First-principles data

* gas-phase dissociative electron attachment e⁻ + GaH(OMe)2 → Ga(OMe)2 + H⁻: CCSD(T)//ωB97X-D3(BJ) (remark: not checked against measurements) thermochemical threshold at 0 K 2.74 eV
* amorphous InGaZnO4, Ga atom (bonded to 4 O at 1.83 to 1.93 Å), defect-free, quenched sample 7: HSE06 on r2SCAN geometries (remark: such values missed their lab check; a learned potential made the glass; the sign means little, as η is near 1) ⁷¹Ga NMR quadrupolar coupling parameter C_Q 22.4 MHz
* O interstitial near the amorphous Al₂O₃/bixbyite In₂O₃(001) interface, 1.9 Å into the amorphous Al2O3 from interface 2, bonded to 2 Al + 1 In at charge +2, bonded to 4 Al at charge -2, Fermi level at the VBM of bixbyite In2O3, against O2 molecules: HISS (remark: one site in one model; the defect moves or rebonds away from this site; its depth differs with its charge; not checked against measurements) defect formation energy E_f for q = +1 -0.34 eV, defect formation energy E_f for q = -1 4.30 eV
* vapor-phase conversion of MoBr₄ into MoH₂Br₄ via H₂ oxidative addition: ωB97M-V//ωB97X-D3(BJ) (remark: this method missed its lab check on activation energies; part of the path wasn't followed, so the barrier may be higher) enthalpy of the singlet transition state relative to the separated reactants at 298 K 187.0 kJ/mol
* the reaction Rh(CH2CHCH2)3* → Rh(CH2CHCH2)2(CH2CHCH)* + H* on Rh(111) precovered with 5.1 H per nm², 1.57 nm² cell: harmonic transition-state theory on optB88-vdW//rev-vdW-DF2 (remark: the same calculation in rev-vdW-DF2 missed its lab check on clean surfaces' barriers; may be too fast, as any rise to the separated fragments isn't counted) log10 kf(200 °C) in s⁻¹ 7.2, log10 kf(300 °C) in s⁻¹ 8.2, log10 kf(400 °C) in s⁻¹ 8.9
* Si₀.₅Ge₀.₅(100)-(2×1), one Cl per dimer atom, with 0.8 Cl per nm² then replaced by F, reaction Cl(surface) + 1/2 F2(g) → F(surface) + 1/2 Cl2(g), 1.23 nm² supercell: RPBE//r2SCAN+rVV10 (remark: r2SCAN+rVV10 missed its lab check on metals; one random arrangement of the alloy) integral reaction energy at this coverage, averaged from zero coverage -2.05 eV
* amorphous Ga-Zn oxide (Ga:Zn = 2:1), O atom (of those within 4 Å) whose 1s level changes most at an O vacancy (charge 0): r2SCAN ΔSCF (remark: not checked against measurements; a learned potential made the glass; some sites include a lasting rearrangement of the glass) O 1s core-level shift (CLS) averaged over 6 sites and referenced to the mean O binding energy in the defect-free film -0.48 eV, Eb(O 1s, lowest of 6 sites) − Eb(O 1s, defect-free film mean) -1.33 eV, shift in O 1s core-electron binding energy (ΔCEBE) from the O average of the film without defects, maximum of 6 sites 0.27 eV, O 1s XPS BE shift variability between sites (1 SD, n = 6) 0.65 eV
* gaseous AlCl2(NMe2), name: dichloro(dimethylamido)aluminium: binary-encounter-Bethe (BEB) theory on Hartree-Fock orbitals with an ωB97M-V threshold (remark: not checked against measurements) electron-impact ionisation rate coefficient for Maxwellian electrons at kT = 2 eV 3.5e-16 m³/s, electron-impact ionisation rate coefficient for Maxwellian electrons at kT = 3 eV 2.9e-15 m³/s, electron-impact ionisation rate coefficient for Maxwellian electrons at kT = 5 eV 2e-14 m³/s, electron-impact ionisation rate coefficient for Maxwellian electrons at kT = 10 eV 1.1e-13 m³/s
* atomic H adlayer on Si-terminated TaSi₂(101̄2), supercell area of 1.53 nm²: RPBE//rev-vdW-DF2 (remark: not checked against measurements) adlayer formation energy per adsorbate at 0.7/nm², with gas-phase H₂ as the reference state -0.22 eV, adlayer formation energy per adsorbate at 2.0/nm², with gas-phase H₂ as the reference state -0.21 eV, adlayer formation energy per adsorbate at 3.9/nm², with gas-phase H₂ as the reference state -0.12 eV, adlayer formation energy per adsorbate at 7.9/nm², with gas-phase H₂ as the reference state -0.10 eV, adlayer formation energy per adsorbate at 9.8/nm², with gas-phase H₂ as the reference state -0.10 eV, adlayer formation energy per adsorbate at 13.8/nm², with gas-phase H₂ as the reference state -0.09 eV
* β-silicon nitride, carbon-boron pair (C_N–B_Si), defect charge +1, S = 1/2, N position (3 × Si, d_avg = 1.73 Å), ~C1 point symmetry: PBEsol on HSE06 geometries total boron spin population 0.01 electrons, total carbon spin population 0.67 electrons, total nitrogen spin population 0.23 electrons, total silicon spin population 0.08 electrons
* rhodium silicide (RhSi) (Pnma), titanium incorporated on the silicon sublattice: RPBE + defect scattering theory (remark: not checked against measurements; only the initial slope, as a whole at.% may add far less) direction-averaged residual resistivity per atomic percent in the dilute limit 86.2 μΩ cm per at.%
* the gas-phase dissociative ionization e⁻ + Ta(NEt)I3 → Ta(NEt)I2⁺ + I + 2 e⁻: ωB97M-V//ωB97X-D3(BJ) (remark: not checked against measurements) thermochemical threshold at 0 K 10.87 eV